With r2SCAN meta-GGA, we obtain for an In atom (with a share of the trapped electrons; neighbours O at 2.08, 2.19, 2.25 and 2.64 Å; nearest metal Ga at 2.58 Å; 3.75 Å from the defect) at interstitial H (charge -1; as a hydroxyl; nearest metals Zn at 2.4 Å, Ga at 2.5 Å, Ga at 2.5 Å, Ga at 2.6 Å and Zn at 3.3 Å) in amorphous 2:1:3 indium-gallium-zinc oxide (remark: not checked against measurements; a learned potential made the glass; metals trap two of the electrons, and in HSE06 such forms are almost never as stable as charge +1; includes a lasting rearrangement of the glass; without the cell's charged background, about 0.2 eV higher per unit of positive charge; with the core hole its sign may differ) an initial-state ΔBE(In 1s) vs. the In mean in the defect-free film of 0.11 eV and a change in the atom's initial-state In 1s binding energy on introducing the defect of 0.34 eV. Calculations on an In atom (bonded to 5 O; 3.75 Å from the defect) at an O vacancy (charge 0; the missing O was bonded to 1 Ga and 3 Zn; nearest metals Ga at 1.6 Å, Zn at 1.7 Å, Zn at 1.8 Å, Zn at 2.7 Å and Zn at 3.0 Å) in amorphous 1:3:6 indium-gallium-zinc oxide with r2SCAN meta-GGA (remark: not checked against measurements; a learned potential made the glass; with the core hole its sign may differ) yield an initial-state ΔBE(In 1s) vs. the In mean in the defect-free film of 0.38 eV and a change in the atom's initial-state In 1s binding energy on introducing the defect of 0.00 eV. Calculations on an In atom (bonded to 6 O; to 7 O without the defect; 2.74 Å from the defect) at an O vacancy holding one H (charge +1; as H on metal; the missing O was bonded to 4 In; nearest metals In at 2.2 Å, In at 2.4 Å, In at 2.6 Å, In at 2.7 Å and Ga at 2.9 Å) in In-Ga-O in the amorphous phase (In:Ga at. ratio 3:1) with r2SCAN meta-GGA (remark: not checked against measurements; a learned potential made the glass; without the cell's charged background, about 0.2 eV higher per unit of positive charge; with the core hole its sign may differ) yield an initial-state ΔBE(In 1s) vs. the In mean in the defect-free film of -0.01 eV and a change in the atom's initial-state In 1s binding energy on introducing the defect of -0.14 eV. With r2SCAN meta-GGA, we obtain for an In atom (bonded to 4 O; 3.87 Å from the defect) at an O vacancy with one H 4.0 Å away (charge -1; as H on metal; the missing O was bonded to 2 In and 1 Ga; the metals nearest to the vacant site are Zn at 1.7 Å, In at 2.0 Å, In at 2.5 Å, Zn at 3.0 Å and Ga at 3.5 Å) in amorphous InGaZnO$_4$ quenched at 270 K/ps (remark: not checked against measurements; a learned potential made the glass; it may ionize in a larger cell; metals trap two of the electrons, and in HSE06 such forms are almost never as stable as charge +1; without the cell's charged background, about 0.2 eV higher per unit of positive charge; with the core hole its sign may differ) an initial-state ΔBE(In 1s) vs. the In mean in the defect-free film of 0.11 eV and a change in the atom's initial-state In 1s binding energy on introducing the defect of -0.10 eV.